amorphous In-Ga-Zn-O (In:Ga:Zn = 1:3:2), mean spectrum of 8 random O atoms, pristine, quenched model 4, 1 eV broadening, energies calibrated against the measured ZnO peak | LAK with a full core hole on r2SCAN geometries (remark: such values missed their lab check; a learned potential made the glass) | O K-edge absorption threshold (taken at a cross-section of 0.25 Mb): 532.49 eV | O K-edge XAS intensity-weighted average energy (IWAE, 528–548 eV): 538.68 eV | E_peak of the O K-edge absorption (single peak): 535.9 eV